crystalline AlW electrode on a-HfO₂
functional: r²SCAN with HSE06 band edges
remark: a learned potential made the glass; doubtful
barrier height ΦBp: 4.223 eV

cubic InAs(100)/tetragonal ThOS(001) heterojunction
functional: r²SCAN+rVV10 with HSE06 band edges
barrier height for holes going from InAs to ThOS: 1.75 eV
barrier height for electrons going from ThOS to InAs: 0.20 eV

amorphous Er2Zr2O7 on GaN
functional: r²SCAN with hybrid band edges
remark: a learned potential made the glass; this method failed a lab check: barrier for electrons; 4f levels left out
conduction-band offset ΔEc (Er₂Zr₂O₇ relative to GaN): 1.38 eV

Ir(111) on an YAlO₃(100) substrate
functional: r²SCAN+rVV10
remark: this method failed a lab check: a work of adhesion's change between two substrates
work of separation W_sep: 1.44 J m⁻²
work of adhesion (lesser of the work of separation and twice the metal surface energy): 1.44 J m⁻²
Young–Dupré contact angle: 120 °

amorphous ZrO2 on 3C-SiC
functional: dielectric-dependent PBE0
remark: a learned potential made the glass; this method failed its lab check
calculated gate dielectric bandgap: 5.448 eV

Pnma Pd3B(010) on Cmcm Ta3N5(001)
functional: r²SCAN+rVV10
remark: this method failed a lab check: work of separation
work of separation W_sep: 1.96 J m⁻²

cubic Tl₂PtCl₆(100)/monoclinic Ag₂SiS₃(001) heterojunction
functional: r²SCAN+rVV10 with HSE06 band edges
barrier height for holes going from Tl₂PtCl₆ to Ag₂SiS₃: -1.19 eV
barrier height for electrons going from Ag₂SiS₃ to Tl₂PtCl₆: -1.14 eV

rhombohedral LiPb(101̄1) on a tetragonal YB₄(001) substrate
functional: r²SCAN+rVV10
work of separation W_sep: 2.77 J m⁻²
minimum distance across the interface d_min: 2.34 angstrom
work function difference (LiPb minus YB₄): -1.89 eV

trigonal Hf₂N₂S(0001)/hexagonal PbI₂(0001) [4H polytype] heterojunction
functional: r²SCAN+rVV10 with HSE06 band edges
barrier height for holes going from Hf₂N₂S to PbI₂: 0.46 eV

cubic SnF₃(110) covered by cubic Sr₃SnO(110)
functional: r²SCAN+rVV10 with HSE06 band edges
remark: this method failed a lab check: a barrier's change between two metals on one substrate
barrier height ΦBn: 0.44 eV
barrier height ΦBp: 3.53 eV

crystalline HfAlN₂ electrode on a-HfO₂, with 7 interfacial O atoms per nm²
functional: r²SCAN with HSE06 band edges
remark: a learned potential made the glass; doubtful
barrier height ΦBp: 2.573 eV

cubic MgPd(111) on a hexagonal WSe₂(0001) substrate
functional: r²SCAN+rVV10
minimum distance across the interface d_min: 2.44 angstrom
interfacial dipole shift: 0.18 eV

AuCu₃ on an O-terminated diamond(001) substrate
functional: r2SCAN
interfacial energy γ: -0.79 J m⁻²

Ti₅Ge₃ on an InP(001) substrate
functional: r²SCAN with HSE06 band edges
remark: this method failed a lab check: a barrier's change between two contacts on one III–V crystal; this method failed a lab check: a barrier's change between two nitrides or other such compounds on Si or Ge
barrier height ΦBn: 0.31 eV
barrier height ΦBp: 1.02 eV

a-Ta₀.₇Al₀.₃O₂.₂/Si stack
functional: r²SCAN with hybrid band edges
remark: a learned potential made the glass; this method failed its lab check
conduction-band offset ΔEc (Ta₀.₇Al₀.₃O₂.₂ relative to Si): 0.531 eV
valence-band offset ΔEv (hole barrier): 4.439 eV

ZrNi₃ on an α-Ga₂O₃(0001) substrate
functional: r2SCAN
interfacial energy γ: -1.10 J m⁻²